formula  space group  case  method  remark  result
Hf3Cu  Pm-3m  -  GGA-PBEsol  -  density of states N(E) averaged over approximately E<sub>F</sub> ± 0.2 eV 1.284 states/eV per atom; average Fermi velocity 2.569 10⁵ m/s
CaGe  No. 63  -  GGA-PBE  -  mean atomic volume 25.1 Å³/atom
PbAu<sub>2</sub>Sb<sub>2</sub>  No. 63  -  r²SCAN  -  density of states N(E) averaged over approximately E<sub>F</sub> ± 0.2 eV 0.507 states/eV per atom
ordered In<sub>0.5</sub>Ga<sub>0.5</sub>P<sub>0.5</sub>As<sub>0.5</sub>  No. 160  (0001) biaxial strain, ε<sub>∥</sub> = +2.4%, ε<sub>⊥</sub> = 0  PET-MAD-S 1.6 (machine-learned potential)  -  softest optical mode frequency at q = 0 (negative if unstable) 62.85 cm⁻¹
BiPtRhLi  No. 216  under 9 GPa pressure  WC  -  average Fermi velocity 3.125 10⁵ m/s
Sc<sub>3</sub>Y<sub>2</sub>N<sub>5</sub>  No. 12  -1.5% equibiaxial strain in (001)  GGA-PBEsol  -  E(ε) − E(0) 7.975 meV atom⁻¹; half-trace of the in-plane stress tensor (compression negative) -6.784 GPa
BiGaFe<sub>3</sub>Mn<sub>3</sub>  No. 187  -  GGA-PBE  -  net magnetic moment μ 1.45 μB per atom
CaSi6N8  Imm2  -  GGA-PBEsol  without LO-TO splitting  top zone-centre optical mode 1078 cm⁻¹